{"formula": "rock-salt TiC", "case": "+0.75% uniaxial strain along [001]", "xc": "HSE03", "calculated band gap [eV]": 0.00}
{"formula": "CuIn3Sb2Te2", "sg": "No. 115", "xc": "DFT (PBEsol)", "formation energy [eV per atom]": -0.14}
{"formula": "Hf2PtNiGe2", "sg": "No. 160", "xc": "hybrid DFT (HSE06)", "remark": "without LO-TO splitting", "highest zone-center phonon [cm⁻¹]": 244}
{"formula": "ZrIrCoAl", "sg": "F-43m", "xc": "DFT (r2SCAN)", "bulk modulus [GPa]": 188}